First-principles data

crystal, case, theory, remark, result
adsorbed CH on the Mo–Si-terminated t-MoSi₂(110) surface (t = tetragonal), -, rev-vdW-DF2, -, nearest-neighbour C_ads–Si_surf distance 1.83 Å; nearest-neighbour C_ads–Mo_surf distance 2.46 Å; d(C–H) in the adsorbate 1.10 Å
CH3C(CH2)NC adsorbed on Ni/Si-terminated NiSi(111) precovered with 13.0 Si per nm², 1.16 nm² cell, rev-vdW-DF2, the surface itself rearranges, nearest-neighbour C_ads–Si_surf distance 1.89 Å; d_max(C-N) within the adsorbate 1.44 Å; max. C-C bond length (adsorbate) 1.52 Å
HCN adsorbed on Si-terminated tetragonal WSi2(112), -, rev-vdW-DF2, the surface itself rearranges, nearest-neighbour C_ads–Si_surf distance 1.89 Å; nearest-neighbour C_ads–W_surf distance 2.24 Å; nearest-neighbour N_ads–Si_surf distance 1.83 Å; nearest-neighbour N_ads–W_surf distance 2.21 Å; d(C–H) in the adsorbate 1.09 Å; d(C–N) in the adsorbate 1.44 Å
CH₂CCH(ads) on CoSi₂(111) with Si termination, -, rev-vdW-DF2, -, nearest-neighbour C_ads–Si_surf distance 1.85 Å; nearest-neighbour C_ads–Co_surf distance 2.05 Å; d(C–H) in the adsorbate 1.10 Å; max. C-C bond length (adsorbate) 1.52 Å
cyclo[CH2CH2CH2CHCH] adsorbed on Si-terminated C49-TiSi2(021) (axes a < c < b), -, rev-vdW-DF2, -, nearest-neighbour C_ads–Si_surf distance 1.96 Å; max. C-C bond length (adsorbate) 1.59 Å
CH₃(ads) on NiSi₂(111) with Si termination, -, rev-vdW-DF2, -, nearest-neighbour C_ads–Si_surf distance 1.89 Å; d(C–H) in the adsorbate 1.10 Å
CHCHC adsorbed on Si-terminated PtSi(011) (axes b < a < c), -, rev-vdW-DF2, -, nearest-neighbour C_ads–Si_surf distance 1.87 Å; nearest-neighbour C_ads–Pt_surf distance 2.14 Å; max. C-C bond length (adsorbate) 1.45 Å; d_max(C-H) within the adsorbate 1.10 Å
cyclo[C(CH₂CH₃)CH₂CH₂CH₂CH₂]/CsCl-type RuSi(110) (Ru/Si termination), -, rev-vdW-DF2, -, nearest-neighbour C_ads–Si_surf distance 1.99 Å; max. C-C bond length (adsorbate) 1.56 Å
CH₂(ads) on NbSi₂(10-12) with Si termination, -, rev-vdW-DF2, -, nearest-neighbour C_ads–Si_surf distance 1.91 Å; nearest-neighbour C_ads–Nb_surf distance 2.52 Å; nearest-neighbour H_ads–Nb_surf distance 2.22 Å; d_max(C-H) within the adsorbate 1.14 Å
cyclo[CH₂CH₂CH₂CH₂CH]/Mo₃Si(110) adsorption system (Si-terminated surface), -, rev-vdW-DF2, -, nearest-neighbour C_ads–Si_surf distance 1.95 Å; max. C-C bond length (adsorbate) 1.55 Å
CH2NH2 adsorbed on Si-terminated ZrSi2(021) (axes c < a < b), -, rev-vdW-DF2, -, nearest-neighbour C_ads–Si_surf distance 1.93 Å; nearest-neighbour N_ads–Zr_surf distance 2.40 Å; d(C–H) in the adsorbate 1.10 Å; d(C–N) in the adsorbate 1.49 Å; d(N–H) in the adsorbate 1.03 Å
CH adsorbed on Si-terminated IrSi(011) (axes b < a < c), -, rev-vdW-DF2, -, nearest-neighbour C_ads–Si_surf distance 1.82 Å; nearest-neighbour C_ads–Ir_surf distance 2.07 Å; d(C–H) in the adsorbate 1.09 Å